{"compound": "SnCd2Se2S2", "space_group": "P1", "method": "HSE06", "heat of formation [eV per atom]": -0.6}
{"compound": "Ga2Zn2Ca2Sr", "space_group": "R-3m", "method": "PET-OMAD-S (machine-learned potential)", "wavenumber of the lowest-lying optical phonon at the Brillouin zone centre (negative if imaginary) [cm⁻¹]": 56.82}
{"compound": "Mg5Zn3O8", "space_group": "I4/mmm", "method": "r2SCAN", "lattice constant a [Å]": 5.984, "unit-cell edge length c [Å]": 8.457}
{"compound": "hcp Al", "system": "(10-11) surface, thickness t = 19.6 Å", "method": "HSEsol", "DOS within ~0.2 eV of E_F [states/eV per atom]": 0.367}
{"compound": "zircon-type ScVO4", "space_group": "I41/amd", "method": "r2SCAN", "heat of formation [eV per atom]": -3.2}
{"compound": "CaBa5", "space_group": "P4/mmm", "system": "(101) surface, thickness t = 13.7 Å", "method": "HSE06", "theoretical band gap [eV]": 0.0}
{"compound": "Ag5Pt", "space_group": "P-62m", "system": "(10-10) surface, thickness t = 4.3 Å", "method": "PBEsol", "specific surface energy [J/m²]": 1.2}
{"compound": "Fe4ZnMnO8", "space_group": "F-43m", "system": "Ni at the Fe position (Ni_Fe), 1 out of 8", "method": "r²SCAN+rVV10", "remark": "doubtful: the average over energy may be far from the value at the Fermi level itself, and can even change the other way", "DOS within ~0.4 eV of E_F [states/eV per atom]": 0.267, "degree of spin polarisation around E_F [%]": 70.88}
{"compound": "Mo4Cr3", "space_group": "Cmmm", "method": "r2SCAN", "lattice constant a [Å]": 4.806, "b lattice parameter [Å]": 8.315, "unit-cell edge length c [Å]": 4.899}
{"compound": "In2Ag4Au3", "space_group": "C2/m", "method": "HSE06", "theoretical band gap [eV]": 0.0}
{"compound": "MoNb3Ta", "space_group": "P-1", "system": "(100) surface, thickness t = 10.3 Å", "method": "optB88-vdW", "remark": "doubtful: it includes the strain energy of another functional's geometry", "specific surface energy [J/m²]": 2.7}
{"compound": "In3Pt2Y2", "space_group": "C2/m", "system": "(001) surface, thickness t = 20.3 Å", "method": "r²SCAN+SOC", "DOS within ~0.2 eV of E_F [states/eV per atom]": 0.600}